formula, space group, case, functional, remark, result
4H-SiC, P63mc, "Ga on Si's site next to interstitial O, 4H polytype, charge +1, Cs symmetry", RPBE at r2SCAN's lattice, -, O–C bond length at the defect 1.316 Å
α-cristobalite SiO2 (101) with silanol number α_OH = 4.9 nm⁻² (single silanols), -, "O atom (in C7H11HfO2; bonded to C and Hf; accepting an H bond from O) of the adsorbed product of the step O-Hf(MeCp)2(OMe)* + H2O → O-Hf(MeCp)(OH)(OMe)* + MeCpH (earlier: Hf(MeCp)2Me(OMe) binds at O-H and loses Me as CH4), at a coverage of 0.61/nm²", r2SCAN+rVV10, the product may have lower forms, bond distance R(O–C) 1.41 Å; bond distance R(O–Hf) 1.94 Å; H···A distance as acceptor A in O–H···A 1.87 Å; height h above the top non-H atom of the adsorbate-free slab 1.6 Å
amorphous HfO2 bearing 6.7 OH groups per square nanometer, -, "O atom (bonded to C, and to Hf of the surface) of intact adsorbed acetic acid, at a coverage of 0.84/nm²", r2SCAN+rVV10, "one small patch, and a learned potential made the glass", bond distance R(O–C) 1.24 Å; oxygen–hafnium bond distance to the surface 2.34 Å; height h above the top non-H atom of the adsorbate-free slab -1.4 Å